First-principles data

1. NaPd3Ge2 in Imma, Co atom occupying a Pd lattice site (site 2 of 2), 1 out of 18: DFT (PBEsol) energy of substitution 1.08 eV
2. aluminum arsenide (AlAs), neutral Al vacancy, 54-atom supercell: PBEsol+D3 (remark: doubtful: the moment doesn't fit the electron count, so bands are partly filled on this k-mesh) net spin magnetization integrated over the cell 1.25 μB, maximum local spin moment 0.213 μB
3. Sc2GaAlN4 in C2/m, (010) surface, 6.1 Å film: r2SCAN meta-GGA surface formation energy 2.35 J/m2
4. TiSi2C3 in Imm2: GW (G₀W₀@r2SCAN) calculated smallest valence-to-conduction band gap at the same k-point 1.694 eV
5. tantalum diarsenide (TaAs2) in C2/m, Al atom occupying an As lattice site (8-fold site), 1 out of 32: HSE06 hybrid DFT calculated ε(lowest unoccupied) − ε(highest occupied) 0.000 eV
6. SrGa5 in P6/mmm, (11-20) surface, 11.4 Å thick: optB88-vdW (remark: doubtful: it includes the strain energy of another functional's geometry) surface formation energy 0.74 J/m2
7. Mg3Au2In in P4/mmm, (101) surface, 12.5 Å thick: DFT (PBEsol) calculated E_g 0.00 eV
8. HfPdSi in Pnma: r2SCAN meta-GGA heat of formation -0.99 eV/atom
9. Ta6SbAs8P3 in P1, near configuration: r2SCAN meta-GGA minimum Sb–Sb separation 3.067 Å
10. Sr2Rh4ZnSn3 in P-4m2, Al substituting for Sn (5-fold site), 8.33% Al: r2SCAN meta-GGA a-axis lattice constant 4.469 Å, c-axis lattice parameter 10.61 Å, doped-site bond distance d_avg, averaged over the 5 nearest neighbours 2.492 Å, atomic volume change ΔΩ/Ω_0 -0.947 %
11. AsS in C2/m, Br substituting for S, 1 in 24: vdW-DF2 (remark: doubtful: it includes the strain energy of another functional's geometry) energy of substitution 0.64 eV
12. LaCoNiAs2 in I-4m2: r2SCAN meta-GGA calculated E_g 0.00 eV
13. Cs2MoOBr5 in I4mm, S atom occupying an O lattice site, 1 out of 4: r2SCAN meta-GGA energy of substitution 2.27 eV
14. Sr2InSn in P21/m, (100) surface, 6.2 Å film: rev-vdW-DF2 density of states within about 0.2 eV of the Fermi energy 0.598 states/eV per atom
15. HfV2WO10 in P4, Si substituting for V, 1 in 4: mTASK (remark: doubtful: the run may have ended in a false, metastable or unconverged electronic or spin state) calculated widest gap in the density of states around E_F 2.421 eV, calculated ε(lowest unoccupied) − ε(highest occupied) 0.000 eV
16. Pt3SSe2Te3 in Cm: HSE06 hybrid DFT calculated E_g 0.00 eV
17. ordered In0.2Ga0.8As0.4Sb0.6 in I-4m2, Te atom occupying a Sb lattice site (next to 4 Ga), 1 out of 15: HSE06 hybrid DFT calculated widest gap in the density of states around E_F 0.293 eV, calculated ε(lowest unoccupied) − ε(highest occupied) 0.000 eV
18. La4GaSb in C2/c, neutral La-on-Sb antisite, 24-atom cell: r2SCAN meta-GGA avg. 1NN radial relaxation around the defect (+ outward, − inward) 0.063 Å, maximum atomic displacement in the host lattice 0.165 Å
19. RbCdInCl6 in P312: PET-OMAD-S+D3(BJ) (machine-learned potential) (remark: without LO-TO splitting) highest-frequency Γ mode without LO–TO splitting 270 cm-1
20. TlMnAlF6 in P312, neutral Al interstitial, 27-atom cell: PBE0-1/3 (remark: doubtful) calculated widest gap in the density of states around E_F 2.776 eV
21. B2 CoGa in Pm-3m, Au atom occupying a Co lattice site, 1 out of 16: r2SCAN meta-GGA a-axis lattice constant 2.882 Å, doped-site bond distance d_avg, averaged over the 8 nearest neighbours 2.619 Å, atomic volume change ΔΩ/Ω_0 4.091 %
22. Ti3Ta2C4 in C2/m: DFT (PBEsol) (remark: without LO-TO splitting) highest-frequency Γ mode without LO–TO splitting 722 cm-1
23. FeCo2Ni2 in P-1: EAM (force field) volume 11.1 Å3/atom
24. Zn5SSe2Te2 in Cm, neutral Zn vacancy (next to 1 Se and 3 Te), 30-atom cell: r2SCAN meta-GGA avg. 1NN radial relaxation around the defect (+ outward, − inward) -0.190 Å, maximum atomic displacement in the host lattice 0.216 Å
25. LaRu2Ga3 in P6/mmm, neutral La vacancy, 36-atom cell, μ_i = μ_i(pure element): TM (remark: doubtful: it includes the strain energy of another functional's geometry) ΔE_f 4.28 eV
26. Ru2IrO6 in P-3m1, (10-10) surface, 11.9 Å film: HSE06 hybrid DFT (remark: doubtful) calculated smallest valence-to-conduction band gap at the same k-point 0.554 eV
27. TiNbNi in Ima2, neutral Ni vacancy, 24-atom cell, μ_i = μ_i(pure element): HSE06 hybrid DFT (remark: doubtful: it includes the strain energy of another functional's geometry) ΔE_f 2.28 eV
28. Hf2V3Pt in R-3m, Zn substituting for Pt, 1 in 4: DFT (PBEsol) density of states within about 0.4 eV of the Fermi energy 0.945 states/eV per atom
29. ordered W0.25Mo0.75P1.5As0.5 in Cm, Si atom occupying a P lattice site (site 2 of 6), 1 out of 18: r2SCAN meta-GGA energy of substitution 0.63 eV
30. Ga5Al2Sb7 in I-4m2, Te atom occupying a Sb lattice site (site 4 of 4), 1 out of 14: HSE06 hybrid DFT (remark: doubtful: it includes the strain energy of another functional's geometry) energy of substitution 0.65 eV
31. VSiTe in P4/nmm: rVV10 density of states within about 0.4 eV of the Fermi energy 0.647 states/eV per atom
32. ordered Mg0.4Cd0.2Zn0.4Se in R3m, (11-20) surface, 4.1 Å thick: DFT (PBEsol) surface formation energy 0.34 J/m2